DFT results

1. RbAuICl in #8, at the lattice parameters of KAuICl: evGW@r²SCAN computed Eg (direct) 6.987 eV
2. AuCuHgSiS4 in I-4: HISS computed Eg (direct) 1.745 eV, harmonic average of the effective mass of holes over crystal directions 0.464 m₀
3. CuInSiS₄ in #82, at the lattice parameters of CuInSiSe₄: MS0 computed Eg (direct) 1.302 eV
4. ScGaZnO₄ (scandium gallium zinc oxide) in #160, biaxially strained by -0.75% in the (0001) plane: HISS computed Eg (direct) 5.141 eV